First-principles data

## B-Nb2O5 in C2/c
r²SCAN+rVV10 results
density: 5.30 g/cm³
energy above competing phases: -96 meV/atom
cohesive energy: 6.90 eV/atom
experiment: density = 5.29 g/cm³ (B, X-ray); Nb2O5 (phase not stated): cohesive energy = 6.85 eV per atom (atomization enthalpy at 298 K, from measured heats, thermochemical cycle)

## LiNbO3-type magnesium titanate
r²SCAN results
density: 3.92 g/cm³
energy above competing phases: 21 meV/atom
cohesive energy: 6.20 eV/atom
experiment: MgTiO3 (geikielite, rhombohedral, R-3): density = 3.896 g/cm³ (X-ray)

## thorium monosilicide in I41/amd
r²SCAN+rVV10 results
density: 8.89 g/cm³
energy above competing phases: 37 meV/atom
cohesive energy: 6.27 eV/atom
states at Fermi level: 0.56 per eV per atom
experiment: ThSi (Pnma): density = 8.92 g/cm³ (theoretical density)

## Sr2C13O2 in P321
optB88-vdW results
density: 2.88 g/cm³
energy above competing phases: 97 meV/atom
states at Fermi level: 0.11 per eV per atom

## GdGa23B8N32 in P1
r²SCAN results
density: 5.61 g/cm³
energy above competing phases: 221 meV/atom
cohesive energy: 4.90 eV/atom

## Zn9O8(OH)F in C2
HSE06+D3 results
density: 5.46 g/cm³
energy above competing phases: 40 meV/atom

## Zn15Hf16OsO48 in R3
r²SCAN results
density: 8.61 g/cm³
energy above competing phases: 98 meV/atom
cohesive energy: 6.17 eV/atom

## TiTe4 in P4/mcc
r²SCAN results
density: 6.14 g/cm³
energy above competing phases: 33 meV/atom
cohesive energy: 3.22 eV/atom
states at Fermi level: 0.28 per eV per atom

## SiP2O7NH3 in P3
r²SCAN+rVV10 results
density: 2.73 g/cm³
energy above competing phases: -4 meV/atom
cohesive energy: 5.08 eV/atom

## KLi2Sb in Fm-3m
r²SCAN+rVV10 results
density: 3.15 g/cm³
energy above competing phases: 54 meV/atom
cohesive energy: 2.37 eV/atom

## Ge16HF31 in P1
r²SCAN+D4 results
density: 3.89 g/cm³

## CaLu2O4 in Pnma
r²SCAN results
density: 8.20 g/cm³
energy above competing phases: 32 meV/atom
cohesive energy: 6.80 eV/atom
experiment: density = 8.09 g/cm³ (CaFe2O4 type, single crystal, X-ray diffraction)